Simulation summary

Formula & Space group & Method & Remark & Result \\
\hline
HfZr2PdCu2Al3 & Amm2 & r²SCAN & - & elastic constant C44 72.6 GPa; elastic constant C55 103 GPa; elastic constant C66 105 GPa \\
Zr₂Co₃Ir & R3̄m & r²SCAN & - & elastic constant C11 314 GPa; elastic constant C12 154 GPa; elastic constant C13 126 GPa; elastic constant C33 195 GPa; elastic constant C44 82.6 GPa; elastic constant C14 17.3 GPa \\
Sc3Au2In & P-3m1 & r²SCAN & - & elastic constant C11 146 GPa; elastic constant C12 99.7 GPa; elastic constant C13 60.4 GPa; elastic constant C33 170 GPa; elastic constant C44 27.9 GPa; elastic constant C14 -0.3 GPa \\
AuGeSe & Pca21 & r²SCAN & - & elastic constant C44 23.0 GPa; elastic constant C55 19.7 GPa; elastic constant C66 22.8 GPa \\
YMg₂Pd₅ & I4/mmm & r²SCAN & - & elastic constant C11 177 GPa; elastic constant C12 83.4 GPa; elastic constant C13 102 GPa; elastic constant C33 156 GPa; elastic constant C44 65.3 GPa; elastic constant C66 61.0 GPa \\
Sc4Ir2Au & R-3m & r²SCAN & - & elastic constant C11 188 GPa; elastic constant C12 99.9 GPa; elastic constant C13 96.6 GPa; elastic constant C33 183 GPa; elastic constant C44 60.0 GPa; elastic constant C14 13.2 GPa \\
Bi₃MnSe₆ & R3 & r2SCAN+rVV10 & - & elastic constant C11 70.9 GPa; elastic constant C12 51.9 GPa; elastic constant C13 44.0 GPa; elastic constant C33 66.8 GPa; elastic constant C44 13.4 GPa; elastic constant C14 1.6 GPa \\
TiRhPdPt & Pmmm & r²SCAN & - & elastic constant C11 346 GPa; elastic constant C12 180 GPa; elastic constant C13 184 GPa; elastic constant C22 345 GPa; elastic constant C23 185 GPa; elastic constant C33 346 GPa \\
WFe2B4 & Immm & r²SCAN & - & elastic constant C44 178 GPa; elastic constant C55 212 GPa; elastic constant C66 224 GPa \\
Ca₃Zn₃Al & C2/m & r²SCAN & - & elastic constant C46 3.5 GPa \\
NiPt₂Cu₂ & C2/m & r²SCAN & - & elastic constant C11 292 GPa; elastic constant C12 187 GPa; elastic constant C13 138 GPa; elastic constant C22 261 GPa; elastic constant C23 174 GPa; elastic constant C33 311 GPa \\
ZrPt & Pm3̄m & r²SCAN & - & elastic constant C11 188 GPa; elastic constant C12 173 GPa; elastic constant C44 31.1 GPa \\
CaRhCu & Imma & r²SCAN & - & elastic constant C44 49.3 GPa; elastic constant C55 58.2 GPa; elastic constant C66 33.8 GPa \\
Heusler Ni₂HfSn & - & r²SCAN & - & elastic constant C11 211 GPa; elastic constant C12 149 GPa; elastic constant C44 84.5 GPa \\
Er₃Ni₆Si₂ & Im3̄m & r²SCAN & - & elastic constant C11 216 GPa; elastic constant C12 94.7 GPa; elastic constant C44 93.1 GPa \\
Rb₂KHoF₆ & P2₁/c & r²SCAN & - & elastic constant C44 13.4 GPa; elastic constant C55 11.2 GPa; elastic constant C66 17.1 GPa; elastic constant C15 0.6 GPa; elastic constant C25 -2.3 GPa; elastic constant C35 3.5 GPa \\
Nb2PdSi2 & C2/m & r²SCAN & - & elastic constant C11 276 GPa; elastic constant C12 169 GPa; elastic constant C13 129 GPa; elastic constant C22 272 GPa; elastic constant C23 160 GPa; elastic constant C33 334 GPa \\
Mg₃Cu₃Ga₈ & Immm & r²SCAN & - & elastic constant C11 149 GPa; elastic constant C12 63.0 GPa; elastic constant C13 42.1 GPa; elastic constant C22 137 GPa; elastic constant C23 35.9 GPa; elastic constant C33 142 GPa \\
Zr₃TaSe₈ & R3̄m & r2SCAN+rVV10 & - & elastic constant C11 121 GPa; elastic constant C12 27.6 GPa; elastic constant C13 11.0 GPa; elastic constant C33 40.2 GPa; elastic constant C44 6.4 GPa; elastic constant C14 0.7 GPa \\
BiVO4 & C2/c & r²SCAN & elastically unstable & elastic constant C46 -4.1 GPa \\
C₁₈H₁₂N₆NiS₄ & P1̄ & r2SCAN+rVV10 & - & elastic constant C45 -2.4 GPa; elastic constant C46 -2.9 GPa; elastic constant C56 0.6 GPa \\
V₂SiC & P6₃/mmc & r²SCAN & - & elastic constant C11 339 GPa; elastic constant C12 127 GPa; elastic constant C13 173 GPa; elastic constant C33 368 GPa; elastic constant C44 205 GPa \\
Sm₄Fe₃B₆ & C2/m & r²SCAN & - & elastic constant C44 6.1 GPa; elastic constant C55 22.7 GPa; elastic constant C66 115 GPa; elastic constant C15 -15.9 GPa; elastic constant C25 -1.0 GPa; elastic constant C35 20.2 GPa \\
Cu₂CrTi₃S₈ & R3̄m & r²SCAN & - & elastic constant C11 158 GPa; elastic constant C12 68.1 GPa; elastic constant C13 64.3 GPa; elastic constant C33 167 GPa; elastic constant C44 37.0 GPa; elastic constant C14 4.7 GPa \\
La₂CoPdC & P4/mmm & r²SCAN & - & elastic constant C11 171 GPa; elastic constant C12 61.9 GPa; elastic constant C13 30.5 GPa; elastic constant C33 254 GPa; elastic constant C44 15.8 GPa; elastic constant C66 36.3 GPa \\
Sc₂CuAl₃ & R3̄m & r²SCAN & - & elastic constant C11 201 GPa; elastic constant C12 52.6 GPa; elastic constant C13 46.8 GPa; elastic constant C33 210 GPa; elastic constant C44 66.5 GPa; elastic constant C14 -4.3 GPa \\
SrGeOS₂ & P2₁2₁2₁ & r²SCAN & - & elastic constant C11 41.9 GPa; elastic constant C12 21.2 GPa; elastic constant C13 17.3 GPa; elastic constant C22 78.9 GPa; elastic constant C23 22.0 GPa; elastic constant C33 45.7 GPa \\
BaZnIn & C2/m & r²SCAN & - & elastic constant C11 46.5 GPa; elastic constant C12 17.0 GPa; elastic constant C13 9.9 GPa; elastic constant C22 61.9 GPa; elastic constant C23 20.2 GPa; elastic constant C33 44.3 GPa \\
Fe₄Nb₂O₉ & Cc & r2SCAN+U & - & elastic constant C44 34.8 GPa; elastic constant C55 41.6 GPa; elastic constant C66 47.4 GPa; elastic constant C15 -14.3 GPa; elastic constant C25 -5.7 GPa; elastic constant C35 -1.5 GPa \\
C4H5N3I2 & P-1 & r2SCAN+rVV10 & - & elastic constant C44 1.9 GPa; elastic constant C55 2.4 GPa; elastic constant C66 9.9 GPa; elastic constant C14 0.4 GPa; elastic constant C15 0.7 GPa; elastic constant C16 -4.7 GPa \\
NbMn₂Pd₉ & P4/mmm & r²SCAN & - & elastic constant C11 228 GPa; elastic constant C12 157 GPa; elastic constant C13 144 GPa; elastic constant C33 222 GPa; elastic constant C44 97.2 GPa; elastic constant C66 99.8 GPa \\
C₁₈H₃₂Cl₂N₂O₄ & P1̄ & r2SCAN+rVV10 & - & elastic constant C44 8.9 GPa; elastic constant C55 7.7 GPa; elastic constant C66 4.4 GPa; elastic constant C14 1.5 GPa; elastic constant C15 -0.2 GPa; elastic constant C16 -1.4 GPa \\